DFT results

Compound & Symmetry & Functional & ΔE$_f$ [eV per atom] \\
\hline
Pb2AlNbO6 & P4/mmm & PBE & -2.15 \\